Calculated properties

Within DFT-r2SCAN, Mg$_{2}$RhH$_{2}$ (space group #139) (remark: the magnetic order is undecided) is found to have a largest site-resolved magnetic moment of 0.09 μB, a magnetic polarization J of 0.02 T, a magnitude of the spin polarization at the Fermi level of 10 % and an energy of the lowest non-ferromagnetic order relative to the ferromagnetic state of 0.1 meV per magnetic atom.
Mg2Ru2Al (space group I4/mmm) was studied in DFT-r2SCAN (remark: the magnetic order is undecided), where its largest site-resolved magnetic moment equals 0.65 μB, its magnetic polarization J equals 0.00 T, its magnitude of the spin polarization at the Fermi level equals 0.0 % and its energy of the lowest non-ferromagnetic order relative to the ferromagnetic state equals -2 meV per magnetic atom.
Within DFT-r2SCAN, Ti2CuH3 (space group I4/mmm) (remark: the magnetic order is undecided) is found to have a largest site-resolved magnetic moment of 0.34 μB, a magnetic polarization J of 0.00 T, a magnitude of the spin polarization at the Fermi level of 0.0 % and an energy of the lowest non-ferromagnetic order relative to the ferromagnetic state of -3 meV per magnetic atom.
Within DFT-PBE, LuMnFe$_{2}$Be$_{2}$ (space group #65) is found to have a largest site-resolved magnetic moment of 2.25 μB, a magnetic polarization J of 0.70 T, a magnitude of the spin polarization at the Fermi level of 12 % and an energy of the lowest non-ferromagnetic order relative to the ferromagnetic state of 6 meV per magnetic atom.
Ba2TiWS6 (space group P-3m1) was studied in r²SCAN+rVV10 (remark: the magnetic order is undecided), where its largest site-resolved magnetic moment equals 0.29 μB, its magnetic polarization J equals 0.02 T, its magnitude of the spin polarization at the Fermi level equals 63 % and its energy of the lowest non-ferromagnetic order relative to the ferromagnetic state equals 0.0 meV per magnetic atom.
Within DFT-r2SCAN, 2H-niobium diselenide (remark: the magnetic order is undecided) is found to have a largest site-resolved magnetic moment of 0.56 μB, a magnetic polarization J of 0.15 T, a magnitude of the spin polarization at the Fermi level of 64 % and an energy of the lowest non-ferromagnetic order relative to the ferromagnetic state of 1 meV per magnetic atom.
NiCrF$_{6}$ (space group #148) was studied in r²SCAN+U, where its largest site-resolved magnetic moment equals 1.77 μB, its magnetic polarization J equals 0.00 T and its energy of the lowest non-ferromagnetic order relative to the ferromagnetic state equals -14 meV per magnetic atom.
Cs3CoF6 (space group Fm-3m) was studied in r²SCAN+U, where its largest site-resolved magnetic moment equals 3.16 μB, its magnetic polarization J equals 0.00 T and its energy of the lowest non-ferromagnetic order relative to the ferromagnetic state equals -1 meV per magnetic atom.
NaN (space group #71) was studied in DFT-r2SCAN, where its largest site-resolved magnetic moment equals 0.31 μB, its magnetic polarization J equals 0.00 T and its energy of the lowest non-ferromagnetic order relative to the ferromagnetic state equals -121 meV per magnetic atom.
Th$_{2}$SnTe (space group #225) was studied in DFT-r2SCAN, where its largest site-resolved magnetic moment equals 0.36 μB, its magnetic polarization J equals 0.14 T, its magnitude of the spin polarization at the Fermi level equals 4 % and its energy of the lowest non-ferromagnetic order relative to the ferromagnetic state equals 14 meV per magnetic atom.
Within r²SCAN+U, CaNiO$_{2}$ (space group #227) is found to have a largest site-resolved magnetic moment of 1.70 μB, a magnetic polarization J of 0.52 T and an energy of the lowest non-ferromagnetic order relative to the ferromagnetic state of 3 meV per magnetic atom.
Within DFT-r2SCAN, SrCa$_{3}$N$_{4}$ (space group #8) is found to have a largest site-resolved magnetic moment of 0.27 μB, a magnetic polarization J of 0.00 T and an energy of the lowest non-ferromagnetic order relative to the ferromagnetic state of -72 meV per magnetic atom.